[r²SCAN] VN (P-6m2), Ga in solid solution, chemical-potential range limited by precipitation of the pure elements or by vacancies forming spontaneously, without other compounds as competing phases (remark: not checked against measurements): equilibrium activation energy of diffusion as an interstitial, from its most stable site (V-rich) = 7.70 eV, equilibrium activation energy of diffusion as an interstitial, from its most stable site (N-rich) = 10.41 eV
[PBEsol on HSE06 geometries] InGaZnO4 (P2/m), W-on-In substitution (WIn), Ga and Zn ordered in rows, charge +2, spin 1/2, on the In site with 6 O at a mean 2.19 Å, about Ci symmetry, nucleus: O with 1 Ga at 2.03 Å, 1 W at 2.04 Å and 2 In at 2.29 to 2.30 Å, 2.04 Å from the atom with the most spin, mean of 2 alike (remark: sensitive to the k-mesh): isotropic ¹⁷O hyperfine coupling a = -8.12 MHz, axial ¹⁷O hyperfine coupling b (A∥ = a + 2b) = -2.97 MHz, quadrupole coupling eQVzz/h of ¹⁷O = 1.25 MHz, net spin on the atom (in its Voronoi cell) = 0.036 electrons
[rev-vdW-DF2//r2SCAN+rVV10] aniline adsorbed on α-cristobalite SiO2(101) with 4.9 NH2 per nm², associative (non-dissociative) adsorption at 0.61 nm⁻² (remark: not checked against measurements; the surface is metastable, as it has a lower form): adsorption energy (negative if bound) = -0.66 eV
[rev-vdW-DF2] adsorbed HCOO on Rh(100) (remark: this method missed its lab check): formation energy (against H2O(g), CH4(g) and H2(g)) = 1.02 eV
[HSE] near-interface H_i at the GaN(1-100)/SiO2 interface, 1.3 Å into GaN from interface 2, bonded to 1 N in charge state +1 and to 3 Ga in charge state -1 (remark: one site in one model; shallow levels aren't counted; its depth differs with its charge): stable charge with the Fermi level at the VBM of GaN = 1 e, stable charge with the Fermi level at the CBM of GaN = -1 e
[PBEsol ΔSCF on r2SCAN+rVV10 geometries] uncovered (111) face of aluminum, surface Al atom (bonded to H and 6 Al; 0.3 Å above the adsorbate-free surface's top heavy atom) beside the adsorbed product of the step SiH3* → SiH2* + H* (earlier: SiH4 dissociates at its bond to H), surface concentration Γ = 0.91 nm⁻² (remark: its lab check passed, but had no case like this; the product may have lower forms): core-level Al 2p3/2 binding energy (from the Fermi level, calibrated to one measured line) = 72.51 eV, core-level Al 2p3/2 binding-energy shift (relative to the substrate's own line) = -0.13 eV
[r2SCAN+rVV10] uncovered (100) face of copper, C atom (in C2H6Al; bonded to 3 H and Al, and to Cu of the surface) of the adsorbed product of the step AlMe3 → AlMe2* + Me*, surface concentration Γ = 0.99 nm⁻² (remark: the product may have lower forms): bond length C-H = 1.10 Å, bond length C-Al = 2.03 Å, bond length C-Cu (to the surface) = 2.38 Å, height above the adsorbate-free surface's top heavy atom = 2.5 Å
[LAK with a full core hole on r2SCAN geometries] amorphous InGaZnO_x (In/Ga/Zn molar ratio 5/1/3), O atom (neighbours Ga at 1.82 Å (which has 4 O), In at 2.07 Å (5 O), In at 2.19 Å (6 O)), pristine, quenched model 5, 1 eV broadening, energies calibrated against the measured ZnO peak (remark: not checked against measurements; a learned potential made the glass): peak cross-section of the O K-edge absorption (1st of 4 peaks) = 0.88 Mb, peak cross-section of the O K-edge absorption (2nd of 4 peaks) = 0.85 Mb, peak cross-section of the O K-edge absorption (3rd of 4 peaks) = 0.53 Mb, peak cross-section of the O K-edge absorption (4th of 4 peaks) = 0.47 Mb
[PBE0-D3(BJ)/SMD//B3LYP-D4 with no outer waters] aqueous conversion of [Hg(C3H2O4)(OH)(H2O)]⁻ (T-shaped, singlet, ligand bound by 1 carboxyl O) to [Hg(C3H2O4)(OH)]⁻ (T-shaped, singlet, ligand bound by 2 carboxyl O), balanced by liquid water; ligand, in any protonation state: malonate (remark: not checked against measurements): standard Gibbs energy change at 25 °C = 3.0 kJ/mol
[HSE06 on r2SCAN geometries] amorphous indium-zinc oxide (2:1 In:Zn), In atom (bonded to 6 O; to 5 O without the defect; 3.46 Å from the defect) at interstitial H (charge -1; as H on metal; nearest metals Zn at 1.6 Å, Zn at 2.4 Å, In at 2.7 Å, In at 3.3 Å and In at 3.4 Å) (remark: such values missed their lab check, which had only other elements; a learned potential made the glass; usually not the lowest form at this charge): quadrupole coupling C_Q of ¹¹⁵In = -216 MHz
[r²SCAN] YAG (Y3Al5O12), Sc-on-Y substitution (ScY): Bader charge of the Sc atom (defect charge 0) = 2.15 e, Bader charge of the Sc atom (defect charge -1) = 1.81 e
[optB88-vdW//rev-vdW-DF2] Hf(NH3)F3*-to-Hf(NH2)(HF)F2* step over the Hf/N-terminated HfN(100) facet (remark: this method puts whole depositions too far uphill): reaction energy (each species adsorbed separately) = 1.58 eV
[binary-encounter-Bethe (BEB) theory on G0W0 levels//ωB97X-D3(BJ)] gaseous PH2(NHMe), name: (methylamino)phosphine (remark: not checked against measurements): total electron-impact ionization cross section at 70 eV = 10.1 Å², total electron-impact ionization cross section at 100 eV = 9.70 Å², total electron-impact ionization cross section at 200 eV = 7.50 Å², total electron-impact ionization cross section at 500 eV = 4.30 Å², total electron-impact ionization cross section at 1000 eV = 2.58 Å²
[r2SCAN ΔSCF on r2SCAN+rVV10 geometries] clean p(2×2)-reconstructed Si0.5Ge0.5(100) surface with asymmetric dimers, Cl atom (in Cl5Si2; bonded to Si; Cl-Si 2.10 Å) of reacted Si2Cl6 (split into Cl5Si2 (on Ge) and Cl (on Si)), surface concentration Γ = 0.82 nm⁻² (remark: not checked against measurements; one random arrangement of the alloy; other products may be lower): core-level Cl 2p3/2 binding-energy shift (relative to Cl bonded to Si in gaseous Si2Cl6) = -1.24 eV, initial-state part of the Cl 2p3/2 shift (relative to Cl bonded to Si in gaseous Si2Cl6) = 0.75 eV, final-state (screening) part of the Cl 2p3/2 shift (relative to Cl bonded to Si in gaseous Si2Cl6) = -1.99 eV
[rev-vdW-DF2] F loss from TiF4* to form TiF3* and F* on the Si-terminated (111) facet of C54-type TiSi2 already bearing 5.9 I adatoms per nm², A = 1.36 nm² (remark: the layer has a lower arrangement that the search missed; the surface itself rearranges; a lower path, on which other bonds change too, may exist; DFT didn't follow the whole path): Ti-F distance in the transition state (breaking bond) = 2.48 Å, magnitude of the transition state's imaginary frequency (rigid slab) = 82 cm-1, net Bader charge on the adsorbate in the transition state = -0.94 e, zero-point correction to the forward barrier = -0.02 eV
[RPBE on rescaled r2SCAN geometries] Cu2Al3 (P-3m1), free-standing (11-20) slab, 0.41 nm thick,, at 300 K, for charge transport in the [0001] direction in a slab of 2 atomic planes (remark: not checked against measurements): ballistic conductance per width (Fermi level shifted by -0.2 eV) = 3.49 G₀/nm, ballistic conductance per width (Fermi level shifted by -0.1 eV) = 3.55 G₀/nm, ballistic conductance per width (Fermi level shifted by +0.1 eV) = 3.64 G₀/nm, ballistic conductance per width (Fermi level shifted by +0.2 eV) = 3.58 G₀/nm
[DFT-LDA] anatase TiO2 with 3 Ta for Ti and 1 Li for Ti in 16 formula units, lowest arrangement found, stress-free, space group Pmm2, the ideal anatase cell's axes a ≤ b (remark: not checked against measurements; includes local shifts around the defects): mean polar displacement of Ti along a = 0.000 Å, mean polar displacement of Ti along b = 0.000 Å, mean polar displacement of Ti along c = 0.037 Å, ionic polarization from formal charges = 2.4 μC/cm²
[DD-PBE0 on HSE06 geometries] monoclinic ZrO2 (P21/c), La on Zr's site next to Si on Zr's site, charge 0, spin 1/2, about C1 symmetry, nucleus: O with 1 Si at 1.69 Å, 1 Zr at 2.20 Å and 1 La at 2.55 Å, 2.13 Å from the atom with the most spin (remark: a lower, rearranged state exists): isotropic ¹⁷O hyperfine coupling a = -76.4 MHz, axial ¹⁷O hyperfine coupling b (A∥ = a + 2b) = -43.0 MHz, quadrupole coupling eQVzz/h of ¹⁷O = 5.15 MHz, net spin on the atom (in its Voronoi cell) = 0.255 electrons
[HSE06//r2SCAN+rVV10] otherwise bare anatase TiO2(001) slab carrying 7.0 adsorbed HBr per nm², reaction HBr(g) → HBr(surface, split or whole), cell area 1.28 nm² (remark: not checked against measurements; a rebuilt layer, which a real surface needn't reach; the starting surface has a lower form): mean reaction energy (from zero up to this coverage) = -1.02 eV, mean reaction energy (from 5.5 per nm² up to this coverage) = -0.22 eV
[r2SCAN on HSE06 geometries] β-Si3N4 (P6_3/m), Si-on-N antisite defect paired with an O-on-N substitution (SiN–ON), charge -1, spin 1/2, on the N site with 3 Si at a mean 1.74 Å and the N site with 3 Si at a mean 1.74 Å, about C1 symmetry, nucleus: N with 3 Si at 1.72 to 1.78 Å, 1.78 Å from the atom with the most spin (remark: in a test radical the isotropic part was over 25% off the all-electron value): isotropic ¹⁴N hyperfine coupling a = 16.8 MHz, axial ¹⁴N hyperfine coupling b (A∥ = a + 2b) = 1.80 MHz
[r2SCAN+rVV10] Ag substituting for Al at the coincidence interface of Al-terminated θ-CuAl2(001) with two sheets of graphene, area per solute 1.08 nm², commensurate at 3:20 surface cells, twist angle of 15°, in-plane strains of 3.5% and -0.4% in the graphene (remark: the same calculation in r2SCAN missed its lab check; an idealized interface, with no sites tried inside the graphene): Rice-Wang change in the work of separation per solute atom (negative if embrittling) (solute on the CuAl2 fracture surface) = 0.01 eV, change in the work of separation per area (solute on the CuAl2 fracture surface) = 0.00 J/m²
[r2SCAN+rVV10] a single Zn adatom on Si(100)-(2×1), with one H on each dimer atom: distance to the nearest H atom (at its lowest site) = 2.95 Å, height above the clean surface's outermost atom (at its lowest site) = -0.36 Å, Bader charge (at its lowest site) = 0.10 e, magnitude of its Hirshfeld spin moment (at its lowest site) = 0.00 μB
[r²SCAN] Al3Ir (P6_3/mmc), free-standing wire, 0.79 nm across and running along [10-10],, modeled as a periodic Al18Ir6 cell of 24 atoms: mean change in bond length on relaxing from the ideal cut = -0.8 %, largest distance between nuclei across the wire = 7.3 Å
[RPBE] a single Co adatom on Co(0001) with Pt in a quarter of its top layer (remark: the added element's arrangement is assumed): distance to the nearest Co atom (at the easiest hop's saddle) = 2.20 Å, height above the clean surface's outermost atom (at the easiest hop's saddle) = 1.76 Å, Bader charge (at the easiest hop's saddle) = 0.26 e, magnitude of its Hirshfeld spin moment (at the easiest hop's saddle) = 2.24 μB